First-principles data

r2SCAN+rVV10 gives the short-circuited Ir(110)/Pca2_1-Hf0.5Zr0.5O2(001)/Ir(110) heterostructure (8 cation planes thick, ordered alloy, fcc Ir strained to fit the film, abrupt single-domain model, polarization counted from cubic fluorite, polarized from bottom to top, with one O moved from the film's outermost layer into the electrode at the top interface, one per 79 Å², neutral cell) (remark: not checked against measurements; an electrode reconstructed; the defect is spread over several sites; an unfinished lab check has two electrodes in the wrong order) a net energy of relocating that O atom into the electrode of 4.81 eV.